Computed values

When Sr3GaN3 in P63/m is calculated with DFT (PBE) (remark: doubtful: it includes the strain energy of another functional's geometry), the ΔEf is -0.7 eV per atom.
We ran DFT-LDA on NbSe2 in P63/mmc (remark: doubtful: it includes the strain energy of another functional's geometry) and found that its ΔEf is -0.9 eV per atom.
We ran TPSS on Y4Ti3SnO14 in R-3m and found that its ΔEf is -3.2 eV per atom.
We ran DFT (PBE) on orthorhombic SnSi2CGe2 in Imm2 (remark: doubtful: it includes the strain energy of another functional's geometry) and found that its ΔEf is 0.4 eV per atom.
When tetragonal BaSr3Ag8As8 in I4/mmm is calculated with DFT (PBE), the ΔEf is -0.5 eV per atom.
We ran DFT (PBE) on rhombohedral LaYGa2O6 in R32 and found that its ΔEf is -2.7 eV per atom.
When an isolated sheet of monoclinic BiInSb2Te6 in Cm (thickness 1 layer) is calculated with PBE+D3(BJ), the ΔEf is -0.1 eV per atom.
When orthorhombic Ni2GeSi in Pmc2_1 is calculated with DFT (PBEsol), the ΔEf is -0.5 eV per atom.
We ran PET-OMAD-S (machine-learned potential) on VTaC2 in P-6 and found that its ΔEf is -0.1 eV per atom.
We ran MACE-MPA-0 (machine-learned potential) on tetragonal BaFeCoAs2 in I-4m2 and found that its ΔEf is -0.6 eV per atom.
We ran DFT-LDA on trigonal In3AlGa2N6 in P31m and found that its ΔEf is -0.6 eV per atom.
When monoclinic Au3Al2GaTe6 in Cm is calculated with PET-MAD-S 1.6 (machine-learned potential), the ΔEf is -0.3 eV per atom.
We ran DFT-LDA on orthorhombic Cu6AlSn in Pmm2 (remark: doubtful: it includes the strain energy of another functional's geometry) and found that its ΔEf is -0.1 eV per atom.
When monoclinic Sb4Se3Te3 in Cm is calculated with PET-OMAD-S (machine-learned potential) (remark: doubtful: it includes the strain energy of another functional's geometry), the ΔEf is -0.2 eV per atom.
We ran DFT (PBE) on cubic VMo3Co4Si4 in P-43m and found that its ΔEf is -0.3 eV per atom.
We ran r2SCAN meta-GGA on rhombohedral RuCuAl4 in R-3m and found that its ΔEf is -0.3 eV per atom.